{"formula": "tantalum heminitride", "sg": "P-31m", "case": "diffusion of interstitial Ar, highest TS for 2D diffusion in the (001) plane, Ar coordination: 6 Ta + 4 N", "xc": "r2SCAN", "d_min(Ar-Ta) [Å]": 2.39, "d_min(Ar-N) [Å]": 2.58, "shortest distance from Ar to any Ta site of the undistorted host lattice [Å]": 1.98, "Ar jump distance [Å]": 1.51}